First-principles data

According to r2SCAN meta-GGA, monoclinic RuSbP (space group P2₁/c) has a P 3p electron count per atom (filled states) of 3.4 and a DOS-weighted average of E − E_F over occupied P 3p states of -3.67 eV.
At the r2SCAN+U level, Cu3Zn(P2O7)2 (space group P21/c) shows a Cu 3d electron count per atom (filled states) of 9.2, an occupied Cu 3d band center relative to the valence band maximum of -3.04 eV, a Zn 3d electron count per atom (filled states) of 9.9, an occupied Zn 3d band center relative to the valence band maximum of -5.13 eV, a P 3p electron count per atom (filled states) of 1.1 and an occupied P 3p band center relative to the valence band maximum of -5.48 eV.
According to r2SCAN+rVV10, TaNbSe4 (space group P-6m2) has a Ta 5d electron count per atom (filled states) of 3.8, a Nb 4d electron count per atom (filled states) of 4.0, a Se 4p electron count per atom (filled states) of 4.3 and a DOS-weighted average of E − E_F over occupied Se 4p states of -3.06 eV.
According to r2SCAN+rVV10, monoclinic Ge₂SiF₈ (space group C2/m) has a F 2p electron count per atom (filled states) of 5.6 and an occupied F 2p band center relative to the valence band maximum of -3.80 eV.
According to r2SCAN meta-GGA, monoclinic Ba₂Al₂Ge₃ (space group C2/m) has a Ba 5p electron count per atom (filled states) of 5.9, a DOS-weighted average of E − E_F over occupied Ba 5p states of -13.56 eV, an Al 3p electron count per atom (filled states) of 2.0, a DOS-weighted average of E − E_F over occupied Al 3p states of -3.80 eV, a Ge 4s electron count per atom (filled states) of 1.5 and a DOS-weighted average of E − E_F over occupied Ge 4s states of -7.93 eV.
At the r2SCAN+rVV10 level, monoclinic C₆H₅CuN₄O₂S (space group P2₁/c) shows a N 2p electron count per atom (filled states) of 3.2, an occupied N 2p band center relative to the valence band maximum of -6.47 eV, a H 1s electron count per atom (filled states) of 0.5, an occupied H 1s band center relative to the valence band maximum of -7.81 eV, a S 3p electron count per atom (filled states) of 4.3 and an occupied S 3p band center relative to the valence band maximum of -4.14 eV.
At the r2SCAN+rVV10 level, orthorhombic Bi₃Te₄ (space group Cmmm) shows a Bi 6s electron count per atom (filled states) of 2.0, a DOS-weighted average of E − E_F over occupied Bi 6s states of -11.42 eV, a Bi 6p electron count per atom (filled states) of 2.7, a Te 5s electron count per atom (filled states) of 1.9, a DOS-weighted average of E − E_F over occupied Te 5s states of -11.40 eV and a Te 5p electron count per atom (filled states) of 4.3.
At the r2SCAN+rVV10 level, HgGeAsBr (space group P3m1) shows a Hg 5d electron count per atom (filled states) of 9.9, an occupied Hg 5d band center relative to the valence band maximum of -6.67 eV, a Ge 4s electron count per atom (filled states) of 1.4, an occupied Ge 4s band center relative to the valence band maximum of -8.66 eV, a Ge 4p electron count per atom (filled states) of 2.7 and an As 4s electron count per atom (filled states) of 1.7.
According to r2SCAN meta-GGA, Ra2CmOsO6 (space group Fm-3m) has an O 2p electron count per atom (filled states) of 5.0 and an occupied O 2p band center relative to the valence band maximum of -3.45 eV.
At the r2SCAN meta-GGA level, rhombohedral BaRh₁₂B₆ (space group R3̄m) shows a Ba 5p electron count per atom (filled states) of 5.9, a DOS-weighted average of E − E_F over occupied Ba 5p states of -12.81 eV, a Rh 4d electron count per atom (filled states) of 8.2, a DOS-weighted average of E − E_F over occupied Rh 4d states of -3.07 eV, a B 2p electron count per atom (filled states) of 2.4 and a DOS-weighted average of E − E_F over occupied B 2p states of -4.37 eV.
According to r2SCAN meta-GGA, tetragonal Co₂PdGe₂ (space group P4/mbm) has a Co 3d electron count per atom (filled states) of 8.0, a DOS-weighted average of E − E_F over occupied Co 3d states of -1.72 eV, a Pd 4d electron count per atom (filled states) of 9.3, a DOS-weighted average of E − E_F over occupied Pd 4d states of -3.15 eV, a Ge 4s electron count per atom (filled states) of 1.4 and a DOS-weighted average of E − E_F over occupied Ge 4s states of -9.76 eV.
According to r2SCAN meta-GGA, orthorhombic Al₂O₃ (space group Pbca) has an Al 3p electron count per atom (filled states) of 0.7, an occupied Al 3p band center relative to the valence band maximum of -3.81 eV, an O 2p electron count per atom (filled states) of 5.2 and an occupied O 2p band center relative to the valence band maximum of -2.60 eV.